DFT results

| Formula | Symmetry | Case | Theory | Calculated band gap E$_g$ [eV] |
|---|---|---|---|---|
| (110) La$_2$O surface | #123 | film 12.8 angstroms in thickness | HISS | 0.00 |
| CuNb$_3$ | #223 | - | PBEsol+DMFT | 0.00 |